DFT results

compound; space group; functional; complexity factor of the electrons in HSE06; electron mass in HSE06, in the lightest direction [mₑ]; electron mass in HSE06, in the heaviest direction [mₑ]; least vertical distance from the electrons' band to the next, near its edge, in HSE06 [eV]; assured complexity factor of the electrons in HSE06; assured density-of-states mass of the electrons in HSE06 [mₑ]
ordered GaSe₀.₅S₀.₅; P6₃mc; HSE; 5.1; 0.44; 0.58; 0.28; 5; 1.41